Computed values

[r2SCAN meta-GGA] ordered In0.25Al0.75As (P-43m, #215), interstitial hydrogen atom, alloy with an ordered atomic arrangement: H–As nearest-neighbour bond length for charge +1 = 1.54 Å, H–Al nearest-neighbour bond length for charge -1 = 1.83 Å